DFT results

Formula	Symmetry	System	Functional	Result	experiment
VHfN2	No. 187	-	PET-OMat-S (machine-learned potential)	volume 12.2 Å³/atom	-
GaAlIn2O6	No. 146	+1.2% biaxial strain in the (0001) plane	PBE	volume 11.4 Å³/atom	-
TiSiC2	No. 160	-	PBEsol	density ρ 3.568 g/cm³; ⟨dNN⟩ 1.930 Å; length of lattice vector a 3.173 Å; cell parameter along the c axis 16.00 Å; ⟨d⟩ from the Ti site to its 4 NNs 2.012 Å	-
Mg2GeSnO6	No. 9	+1.5% biaxial strain in the (100) plane	PBEsol+D3(BJ)	theoretical energy gap 2.06 eV	-
Mg2SiO4	Fd-3m	-1.6% uniaxial strain along [110]	mBJ	theoretical energy gap 7.02 eV	unstrained Mg2SiO4 (forsterite, Pnma): band gap 8.4 eV (single crystal)
Sr2HfTiO6	Amm2	-2.4% biaxial strain in the (010) plane	SevenNet-0 (machine-learned potential)	volume 13.0 Å³/atom	-
InBAsSb	No. 160	-	vdW-DF-C09	DOS near EF (about ±0.2 eV) 0.343 states/eV per atom; avg. Fermi velocity vF 8.956 10⁵ m/s	-
SiO2	No. 141	-	PET-MAD-S 1.6 (machine-learned potential)	ΔE relative to P6322 206.2 meV atom⁻¹	-
Zn2NiSc	No. 225	on the lattice of TiNiZn2	PBEsol	DOS near EF (about ±0.2 eV) 0.419 states/eV per atom; avg. Fermi velocity vF 5.331 10⁵ m/s; largest local spin magnetic moment μ_spin 0.000 Bohr magnetons	-
PtRu3	No. 221	on the lattice of Fe3Pt	PET-OMat-S (machine-learned potential)	vL (polycrystal) 6.954 km s⁻¹; polycrystalline shear wave velocity 3.920 km s⁻¹; Debye temperature from elastic constants 551.3 K	-
TaHfSi3Ge	No. 8	-	PBEsol	volume 15.6 Å³/atom	-
ordered Cd0.5Zn0.5O	No. 123	-	r2SCAN+rVV10	E_f -1.18 eV atom⁻¹	-
GeVCSn	No. 115	-	PBEsol	DOS near EF (about ±0.2 eV) 0.618 states/eV per atom; spin polarisation of the electronic states near the Fermi level 24.00 %; largest local spin magnetic moment μ_spin 0.833 Bohr magnetons	-
ordered Sn0.2Si0.8C	No. 119	-0.75% biaxial strain in the (001) plane	MACE-MPA-0 (machine-learned potential)	elastic strain energy 1.203 meV atom⁻¹; ⟨σ∥⟩ (tension positive) -2.252 GPa	-
CsCl-type RuSi	Pm-3m	-	r²SCAN	DOS near EF (about ±0.2 eV) 0.111 states/eV per atom	-
rutile TiO2	P42/mnm	+3% biaxial strain in the (100) plane	GFN1-xTB (tight binding)	lowest zone-center optical phonon frequency (negative if imaginary) -215.5 cm⁻¹	-